Simulation summary

r2SCAN meta-GGA predicts that the (101) surface of FeB-type HfB (Pnma) (remark: on the Hf side of (101), next to Hf) has a barrier to splitting adsorbed CH4 in r2SCAN of 0.33 eV, a barrier to splitting gaseous CH4 in r2SCAN of 0.082 eV, an energy of CH4's fragments side by side in r2SCAN of -1.77 eV and a transition-state energy for splitting CH4 in r2SCAN of 0.08 eV. an optimally tuned hybrid with spin-orbit coupling gives Ba$_3$MoO$_6$ (P2$_1$/c) a calculated band gap of 3.9 eV. r2SCAN meta-GGA gives NaCdVO$_4$ (Cmcm) a bulk modulus of 91 GPa. HSE06 hybrid DFT gives Sb$_3$O$_2$S$_3$ (I4/mmm) a calculated band gap of 0.4 eV. HSE06 hybrid DFT predicts that ThNBr (P4/nmm) has a calculated least direct gap of 3.79 eV and a calculated band gap with spin-orbit coupling of 3.62 eV. r2SCAN meta-GGA gives the (0 0 1) surface of Ba$_2$GdNbO$_6$ double perovskite (I4/m) (slab: large) an adsorption energy of OH by r2SCAN of 0.168 eV. r2SCAN+rVV10 gives PtGaSn (P4/nmm) an energy of formation of -0.5 eV/atom. HSE06 hybrid DFT gives BiTeSe$_3$ (P2$_1$/m) a calculated band gap of 0.0 eV.